DFT results

Q: What does WC give for rutile VO2 (+2.4% biaxial strain in (001), no Poisson relaxation)?
A: The density of states within about 0.2 eV of the Fermi level is 0.521 states/eV per atom, the spin polarisation near the Fermi level is 93.77 % and the largest spin moment on one atom is 1.020 μB.

Task: estimate the HSE06@PBE result for BiGaO3 (space group R-3c).
Answer: calculated smallest direct gap 3.711 eV

Task: estimate the r2SCAN meta-GGA result for TaNb2AsO10 (space group Pm) (under an applied pressure of 8 GPa).
Answer: lattice constant a 3.830 Å, lattice constant b 3.711 Å, lattice constant c 12.55 Å, density 5.602 g/cm³, mean distance to the nearest neighbour 1.824 Å and shortest distance from Ta to its first shell of neighbours 1.871 Å

Task: estimate the DFT (PBE) result for L11 NiCu.
Answer: magnetic moment 0.1 μB/atom

Task: estimate the GFN1-xTB (tight binding) result for ordered In0.5Al0.5P (space group R3m) (under uniaxial strain of +2.4% in the [11-20] direction).
Answer: volume 24 Å³/atom

Task: estimate the PBE+D3 result for Ga4TeSe3 (space group P3m1) (-0.5% biaxial strain in the (0001) plane).
Answer: hole mass (harmonic mean over directions) 0.185 m_e, energy relative to the unstrained cell 0.591 meV/atom and mean in-plane stress, positive in tension -0.582 GPa

Task: estimate the PBE+D3(BJ) result for PNbS4 (space group Cm).
Answer: electron effective mass 0.24 m_e

Task: estimate the GFN1-xTB (tight binding) result for WNbS2Se2 (space group P3m1) ((0001) biaxial strain, ε = +3%).
Answer: density of states within about 0.2 eV of the Fermi level 0.814 states/eV per atom, energy relative to the unstrained cell 16.12 meV/atom and mean in-plane stress, positive in tension 4.584 GPa

Q: What does MACE-MPA-0 (machine-learned potential) give for GaAlS3 (space group Cm) (remark: without LO-TO splitting)?
A: The highest zone-center phonon is 447 cm-1.

Task: estimate the PW91 result for HfZrCu (space group I4mm).
Answer: density of states within about 0.2 eV of the Fermi level 0.538 states/eV per atom and mean Fermi velocity 4.089 10⁵ m/s

Task: estimate the DFT (PBE) result for Ga5AlP3As3 (space group Pmm2) (remark: doubtful: it includes the strain energy of another functional's geometry).
Answer: formation energy -0.4 eV/atom

Q: What does DFT-LDA give for HfTiSi4 (space group Amm2) (+1.2% uniaxial strain along [100])?
A: The density of states within about 0.2 eV of the Fermi level is 0.234 states/eV per atom.